First-principles data

[LDA] Mo2S5Se3Ti2 (P3m1): energy of formation = -1.09 eV per atom
[r2SCAN] AlIrRhZn (F-43m): density of states within about 0.2 eV of the Fermi level = 0.237 states/eV per atom, mean Fermi velocity = 9.661 10⁵ m/s, Drude plasma energy (mean over directions) = 6.655 eV, resistivity times mean free path, ρλ (mean over directions) = 10.95 10⁻¹⁶ Ω m²